With DD-PBE0 on HSE06 geometries, we obtain for Pd on Hf's site in monoclinic HfO2 (P21/c) (charge +1, spin 1/2, about C1 symmetry, nucleus: O with 1 Pd at 1.97 Å and 3 Hf at 2.16 to 2.30 Å, 3.97 Å from the atom with the most spin) an isotropic ¹⁷O HFCC of 3.97 MHz, an anisotropic part b of the ¹⁷O hyperfine interaction (A∥ = a$_{iso}$ + 2b) of 2.82 MHz, a C$_Q$(¹⁷O) of -7.33 MHz and a spin density integrated over the atom's Voronoi cell of -0.009 electrons.
Calculations on Al-site vanadium in alpha-Al$_2$O$_3$ (No. 167) (charge +1, spin 1/2, about C1 symmetry, nucleus: O with 3 Al at 1.87 to 2.00 Å and 1 V at 2.00 Å, 2.0 Å from the atom with the most spin) with HSE06 yield an isotropic ¹⁷O HFCC of -0.28 MHz, an anisotropic part b of the ¹⁷O hyperfine interaction (A∥ = a$_{iso}$ + 2b) of -3.21 MHz, a C$_Q$(¹⁷O) of 2.84 MHz, a η$_Q$ of 0.26, a spin density integrated over the atom's Voronoi cell of 0.013 electrons and a PAW-sphere p spin population of the atom of 0.004 electrons.